Calculated properties

[r2SCAN+rVV10] NaRaF3 [Pm-3m]: energy of formation = -3.63 eV per atom
[DFT (r2SCAN)] SbPO₄ [P2₁/m]: energy of formation = -2.02 eV per atom
[DFT (r2SCAN)] ZnPt₂Zr [Fm3̄m]: energy of formation = -0.90 eV per atom
[r2SCAN+D4] LiAlC₂N₄ [I4̄2d]: energy of formation = -0.64 eV per atom
[DFT (r2SCAN)] CuLu₂NaO₄ [P3̄m1]: energy of formation = -2.81 eV per atom
[r2SCAN+rVV10] Te7O12F4 [P1]: energy of formation = -1.34 eV per atom
[DFT (r2SCAN)] AgLi₂Br₂Cl [P3̄m1]: energy of formation = -1.40 eV per atom
[DFT (r2SCAN)] NbLi₂SbO₆ [P1̄]: energy of formation = -2.29 eV per atom
[DFT (r2SCAN)] LiMgCoAl3 [P3m1]: energy of formation = -0.09 eV per atom
[DFT (r2SCAN)] Li4PCl [I41/a]: energy of formation = -1.16 eV per atom
[DFT (r2SCAN)] Hf₂AcRbO₆ [Pmn2₁]: energy of formation = -3.50 eV per atom
[r2SCAN+rVV10] Lu3Ir [Pnma]: energy of formation = -0.65 eV per atom